{"formula": "Y2Pt9Sb", "sg": "P4/mmm", "xc": "DFT-PBEsol", "density of states within about 0.4 eV of the Fermi level [states/eV per atom]": 0.492}
{"formula": "Zn2Au3Pd7", "sg": "#69", "case": "substitutional Hg on the Zn site, 1 in 6", "xc": "vdW-DF3-opt1", "density of states within about 0.4 eV of the Fermi level [states/eV per atom]": 0.768}
{"formula": "AlCo4W", "sg": "#164", "xc": "BLYP+SOC", "density of states within about 0.4 eV of the Fermi level [states/eV per atom]": 1.339, "largest spin moment on one atom [μB]": 1.255, "largest orbital moment on one atom, in size [μB]": 0.094}
{"formula": "AuIr2La3Mg3", "sg": "#157", "case": "neutral interstitial Mg, 27-atom cell", "xc": "DFT (r2SCAN)", "density of states within about 0.4 eV of the Fermi level [states/eV per atom]": 0.599}